Simulation summary

gas-phase dissociation RhCp(CO)(PMe3) → Rh(CO)(PMe3) + Cp | r²SCAN-D4//ωB97X-D3(BJ) (remark: not checked against measurements) | bond cleavage energy at 0 K 3.83 eV
hexagonal silicon carbide (P63mc), Li interstitial at a 3SSF(5,3) on (0001), 4H polytype, Zhdanov numbers counted towards the Si face, charge +1, relative to its lowest site in the bulk on the polar fault's lower-energy side | HSE06 on r²SCAN geometries (VASP) (remark: not checked against measurements; uncertain by about 0.01 eV from the potential step across the fault) | site energy E_site for a position adjacent to 4 C and offset 2.2 Å from the middle of the fault toward the anion-polar face 0.130 eV | site energy E_site for a position adjacent to 4 C and offset 4.7 Å from the middle of the fault toward the anion-polar face 0.063 eV
hcp Ru (P63/mmc), r2SCAN structure | r²SCAN + Boltzmann transport with a constant mean free path (remark: this method missed its lab check) | apparent carrier conc. n_Hall at 295 K (from magnitude of avg. RH) 24.4 ×10²² cm⁻³ | Hall mobility per nm of mean free path at 295 K 0.555 cm²/(V s)
substitutional B at the Al site 2.1 Å below the Al/Ni-terminated NiAl(110) surface | RPBE on rescaled rev-vdW-DF2 geometries (remark: the same calculation in rev-vdW-DF2 missed its lab check on pure metals) | E_subst for B replacing Al, with μ(B) = E(BH3, gas) − (3/2)E(H2, gas) and μ(Al) = E(solid Al) per atom 1.07 eV | seg. energy (ref. like site at depth 4.2 Å, negative favors this site) -0.24 eV